Computed values

compound  symmetry  system  theory  lowest zone-centre optic mode frequency (negative when imaginary) [1/cm]
ZrTi2B6  R-3m  -  r²SCAN  283.7
Nb2Pd  Fmmm  -1% biaxial strain in the (100) plane  GGA-PBEsol  97.83